orthorhombic W2VReS8 (Imm2, No. 44) | HISS | theoretical largest energy gap near the Fermi level 1.022 eV | theoretical energy separation between the highest filled and lowest empty states 1.022 eV